Simulation summary

Crystal; Symmetry; Case; Functional; Remark; Result; measured
In2Au; Fm-3m; +0.5% [001] uniaxial strain; r²SCAN; -; "density of states within about 0.2 eV of the Fermi level 0.329 states/eV per atom; mean Fermi velocity 12.14 10⁵ m/s; energy relative to the unstrained cell -0.007 meV/atom; uniaxial stress, positive in tension 0.110 GPa"; -
MoHfSi; P3m1; -; LDA; -; "density of states within about 0.2 eV of the Fermi level 0.516 states/eV per atom; mean Fermi velocity 4.443 10⁵ m/s"; -
3R-calcium disilicide; -; +1.2% [11-20] uniaxial strain; GGA-PBE; -; "density of states within about 0.2 eV of the Fermi level 0.233 states/eV per atom; mean Fermi velocity 4.073 10⁵ m/s; Drude plasma energy (mean over directions) 2.422 eV; resistivity times mean free path, ρλ (mean over directions) 40.53 10⁻¹⁶ Ω m²"; -
Sn2CuAu; P-3m1; -; r²SCAN; -; "density of states within about 0.2 eV of the Fermi level 0.307 states/eV per atom; mean Fermi velocity 11.83 10⁵ m/s; shear modulus (Hill average) 32.14 GPa; Young's modulus (Hill average) 86.12 GPa; elastic constant C11 121.1 GPa; elastic constant C12 79.29 GPa"; -
hcp Cd; P63/mmc; at 3 GPa; GGA-PBEsol; -; "density of states within about 0.2 eV of the Fermi level 0.215 states/eV per atom; mean Fermi velocity 14.25 10⁵ m/s"; -
NbRuN; P4/nmm; -; WC; -; density of states within about 0.2 eV of the Fermi level 0.727 states/eV per atom; -
L12 hafnium trialuminide; Pm-3m; -; LDA; doubtful; "density of states within about 0.2 eV of the Fermi level 0.447 states/eV per atom; mean Fermi velocity 7.706 10⁵ m/s"; -
L21 SnNi2Sc; -; -; LDA; -; "density of states within about 0.2 eV of the Fermi level 0.615 states/eV per atom; mean Fermi velocity 3.790 10⁵ m/s"; -
CdAg2Au; P-3m1; -; PBEsol+D3(BJ); -; "density of states within about 0.2 eV of the Fermi level 0.270 states/eV per atom; mean Fermi velocity 11.51 10⁵ m/s"; -
VMoTiC2; R3m; -; GGA-PBE; -; density of states within about 0.2 eV of the Fermi level 0.417 states/eV per atom; -
titanium(II) selenide; P-6m2; keeping the TiS lattice; GGA-PBEsol; -; "density of states within about 0.2 eV of the Fermi level 0.167 states/eV per atom; mean Fermi velocity 2.688 10⁵ m/s"; -
sudburyite (palladium monoantimonide); P6_3/mmc; under biaxial strain of +3% in the (0001) plane; LDA; -; "density of states within about 0.2 eV of the Fermi level 0.513 states/eV per atom; mean Fermi velocity 7.488 10⁵ m/s; energy relative to the unstrained cell 18.16 meV/atom; mean in-plane stress, positive in tension 4.621 GPa"; -
AgCuSn2; P-3m1; -; WC; -; "density of states within about 0.2 eV of the Fermi level 0.339 states/eV per atom; mean Fermi velocity 10.72 10⁵ m/s"; -
RuTiCN; P4/mmm; keeping the TiHfCN lattice; WC; -; "density of states within about 0.2 eV of the Fermi level 0.834 states/eV per atom; mean Fermi velocity 2.971 10⁵ m/s; spin polarisation near the Fermi level -35.17 %; largest spin moment on one atom 0.773 μB"; -
fcc elemental lead; -; -; GGA-PBEsol; -; "density of states within about 0.2 eV of the Fermi level 0.497 states/eV per atom; mean Fermi velocity 14.13 10⁵ m/s; shear modulus (Hill average) 12.38 GPa; Young's modulus (Hill average) 34.18 GPa; elastic constant C11 55.90 GPa; elastic constant C12 43.63 GPa"; shear modulus 5.5 GPa (typical value), Young's modulus 16 GPa (fcc, 298 K), C11 48.3 GPa (single crystal, 293 K, adiabatic, vibrating rod resonance), C12 42.31 GPa (fcc, single crystal, 296 K, adiabatic)
AlB2-type VB2; P6/mmm; -; r²SCAN; -; "density of states within about 0.2 eV of the Fermi level 0.383 states/eV per atom; mean Fermi velocity 5.080 10⁵ m/s"; -